First-principles data

r²SCAN gives Sn_In-Vac_In in bixbyite In2O3 [Ia-3, cubic] (on the In site with 6 O neighbours at a mean 2.18 Å and the In site with 6 O neighbours at a mean 2.19 Å, net spin 1 μB at charge +1 and 0 μB at charge 0) (remark: one charge is never the lowest (negative U); a lower electronic state was found; the host also self-traps holes; from an extrapolated curve; such barriers missed their lab check, and real ones can be far lower) a classical hole capture barrier at charge 0 from the configuration coordinate diagram of 0.00 eV.
PBE0-D3(BJ) on r2SCAN+rVV10 geometries gives the reaction Si-O + CH3OH → Si-OCH3 + H-O of one molecule with one Si-O bond in porous organosilicate glass (SiCOH) with a CH3:Si ratio of 2:3 (Si27C18O45H54 model) (mean over 3 typical bonds) (remark: the same calculation in r2SCAN+rVV10 missed its lab check on reaction energies; the glass is a bond-switching model) a net reaction energy E_rxn (reference: molecule in vacuum and empty glass matrix, negative values favorable) of 0.15 eV.
HSE06 on r2SCAN+rVV10 geometries gives zinc blende AlN with Mg on 8.33% of the cation sites and Sn on 8.33% of the cation sites (stress-free, one quasi-random Al40Mg4Sn4N48 cell) (remark: this method missed its lab check) a calculated bandgap (counting any defect levels) of 3.47 eV.
HISS predicts that C_Al-Vac_O in sapphire (Al2O3) (net spin 0 μB at charge +3 and 1 μB at charge +2, in a metastable form at charge +2) (remark: it has rearranged away from the named sites; one charge is never the lowest (negative U); an unsure charge correction; this method missed its lab check) has a trap level Et − Ev (+3/+2) of 4.76 eV and a trap depth Ec − Et (+3/+2) of 4.69 eV.
PBEsol on r2SCAN+rVV10 geometries predicts that the short-circuited RuO2(100)/Pca2_1-Hf0.5Zr0.5O2(001)/RuO2(100) heterostructure with each electrode terminated by its O plane (8 cation planes thick, ordered alloy, rutile RuO2 strained to fit the film, abrupt single-domain model, polarization counted from cubic fluorite, with 1/2 O added for each outermost cation at its top interface, at the top electrode) (remark: the same calculation in r2SCAN+rVV10 missed its lab check; sensitive to spin; includes any change in the interface's bonding) has an electron barrier change ΔΦn upon polarization switching (away from the electrode minus toward it) of 0.00 eV.
transition-state theory on RPBE//r2SCAN+rVV10 predicts that the reaction BCl3 → BCl2* + Cl* (dissociative adsorption) on Ta(110) surface, no adsorbates or surface termination groups (1.23 nm² cell) (remark: r2SCAN+rVV10 missed its lab check on barriers) has a log10 k_ads→TS (k in s⁻¹) at 100 °C of 11.4 and a log10 k_ads→TS (k in s⁻¹) at 200 °C of 11.7.
RPBE predicts that cobalt substituting for silicon at the (211) twin boundary in C11b MoSi2 (one solute atom per 0.85 nm²) (remark: not checked against measurements) has a change in ideal work of separation per segregant atom, Rice-Wang thermodynamic model, segregant remaining at its as-fractured site (negative if embrittling) of 1.87 eV.
rev-vdW-DF2 gives the band of the Si-O stretch of O bonded to Hf and Si (mixed with the Hf-O stretch of O bonded to Hf and Si; one mode per cell) at the reacting site after the step O-HfBr3* + H → O-HfBr2* + HBr (earlier: HfBr4 binds at O-H and loses Br as HBr) on α-cristobalite SiO2(101) with 4.9 single silanols per nm² (1.6 nm² cell) (remark: such values missed their lab check in r2SCAN+rVV10; the product may have lower forms) a vibrational frequency in the harmonic approximation of 999 1/cm.